Computed values

Compound; System; Functional; Remark; Result
an O dangling bond (backed by one Si) with added F near the interface of SiO2 on Si0.75Ge0.25(001) strained to Si; 5.4 Å into the amorphous SiO2 from interface 1; HISS; "one site in one model; one charge is only metastable; a lower structure may be missing; the passivant doesn't stay bonded at the defect; the defect moves or rebonds away from this site; the same calculation in HSE06 missed its lab check"; "transition level above valence band of Si0.75Ge0.25 (0/-1) -0.73 eV; transition level above valence band of Si0.75Ge0.25 (-1/-2) 1.46 eV"
near-interface Ge vacancy, HfO2/SiO2 on (001) Si0.75Ge0.25 strained to the Si lattice; 4.5 Å into the Si0.75Ge0.25 from interface 4, the lower (001) face of Si0.75Ge0.25 against SiO2, at a site bonded to 1 Ge + 3 Si; HSE06; "one site in one model; a nearby site is lower; a lower state of another sort isn't counted; not converged with the cell's size; this method missed its lab check"; "transition level above valence band of Si0.75Ge0.25 (0/-1) 0.42 eV; transition level below conduction band of Si0.75Ge0.25 (0/-1) 0.49 eV; transition level above valence band of amorphous HfO2 (0/-1) 3.91 eV; transition level below conduction band of amorphous HfO2 (0/-1) 1.65 eV; transition level above valence band of amorphous SiO2 (0/-1) 4.48 eV; transition level below conduction band of amorphous SiO2 (0/-1) 3.00 eV"